Computed values

At the PBE level, a freestanding sheet of Cd$_2$AsPO$_6$ (remark: doubtful: the cell and its end members may not have kept one structure) shows an energy of mixing from CdPO3 and CdAsO3 as such sheets of -0.062 meV/atom.